[r²SCAN] KCu3AuTe2 (space group P4/nmm): formation energy = -0.35 eV per atom